{"formula": "Sr2TcO4(001)", "sg": "#139", "case": "t_film = 19.2 Å", "xc": "HLE17", "remark": "doubtful: the run may have ended in a false, metastable or unconverged electronic or spin state", "workfunction [eV]": 3.25}
{"formula": "ZrTiSe2Te2", "case": "neutral tellurium-on-selenium antisite (Te(Se)) in a sheet, simulation box of 36 atoms", "xc": "DFT (PBEsol)", "workfunction [eV]": 5.01}
{"formula": "SrIrSi(100)", "sg": "#129", "case": "t_film = 12.2 Å", "xc": "r2SCAN meta-GGA", "workfunction [eV]": 3.14}
{"formula": "CaCo2Si2(100)", "sg": "#139", "case": "t_film = 11.5 Å", "xc": "DFT-LDA", "workfunction [eV]": 4.32}
{"formula": "V7Cr", "sg": "I4/mmm", "case": "(100) surface, 8.3 Å film", "xc": "r²SCAN+rVV10", "workfunction [eV]": 4.97}
{"formula": "Ca3MnGa3Ge2", "case": "thin film exposing the (10-10) face, about 12 Å thick, orientation given in the ordered crystal's axes, with yttrium in place of the outermost calcium", "xc": "DFT (PBEsol)", "workfunction [eV]": 3.29}
{"formula": "Sc2SiSe", "sg": "R-3m", "case": "(11-20) surface, 11.3 Å film", "xc": "HSE06 hybrid DFT", "workfunction [eV]": 4.10}
{"formula": "Zr4CoAg", "sg": "P4/mmm", "case": "(110) surface, 9.0 Å film", "xc": "DFT (PBEsol)", "workfunction [eV]": 3.75}
{"formula": "BaScAs(101)", "sg": "#129", "case": "t_film = 11.9 Å", "xc": "optB88-vdW", "workfunction [eV]": 2.46}
{"formula": "ZrPt6Zn5", "sg": "Cmmm", "case": "(010) surface, 6.0 Å film", "xc": "vdW-DF2", "workfunction [eV]": 5.03}
{"formula": "Zr3Ir2PdAl3(10-10)", "sg": "#189", "case": "t_film = 18.5 Å", "xc": "DFT (PBEsol)", "workfunction [eV]": 4.01}
{"formula": "WPd5Cu4(110)", "sg": "#123", "case": "t_film = 7.9 Å", "xc": "HSE06 hybrid DFT", "workfunction [eV]": 4.79}
{"formula": "WIr2Ga(110)", "sg": "#123", "case": "t_film = 10.0 Å", "xc": "DFT (PBEsol)", "workfunction [eV]": 4.83}
{"formula": "CaPd4Ge2(001)", "sg": "#136", "case": "t_film = 7.7 Å", "xc": "r²SCAN-L", "workfunction [eV]": 3.97}
{"formula": "MgTaRh2", "sg": "P4/mmm", "case": "(110) surface, 8.6 Å film", "xc": "r2SCAN meta-GGA", "workfunction [eV]": 4.47}
{"formula": "MgOsO4(010)", "sg": "#65", "case": "t_film = 13.0 Å", "xc": "r²SCAN+D3(BJ)", "workfunction [eV]": 5.97}
{"formula": "Ta5Ni8", "sg": "R-3m", "case": "(10-11) surface, 8.1 Å film", "xc": "optB88-vdW", "workfunction [eV]": 4.18}
{"formula": "BaMgAu2Zn(100)", "sg": "#119", "case": "t_film = 8.7 Å", "xc": "DFT (PBEsol)", "workfunction [eV]": 3.41}
{"formula": "Ti2GaC(11-20)", "sg": "#160", "case": "t_film = 6.1 Å", "xc": "DFT (PBEsol)", "workfunction [eV]": 3.08}
{"formula": "Ru2RhCoAl4(11-20)", "sg": "#160", "case": "t_film = 6.2 Å", "xc": "HSE06 hybrid DFT", "workfunction [eV]": 4.70}
{"formula": "Cs2TaF2Br4(110)", "sg": "#12", "case": "t_film = 18.3 Å", "xc": "DFT (PBEsol)", "workfunction [eV]": 3.36}
{"formula": "Bi3Te4", "sg": "R-3m", "case": "sheet, 1 layer", "xc": "rev-vdW-DF2", "workfunction [eV]": 4.47}
{"formula": "BaAg2Sb2(110)", "sg": "#129", "case": "t_film = 9.5 Å", "xc": "r2SCAN meta-GGA", "workfunction [eV]": 4.05}
{"formula": "Ta6Ni7", "sg": "R-3m", "case": "(10-11) surface, 4.1 Å film", "xc": "r²SCAN+rVV10", "workfunction [eV]": 4.29}